Computed values

r2SCAN run on Sc2CrN3 (P-3m1, No. 164) finished: net magnetic moment μ = 0.0 μB/atom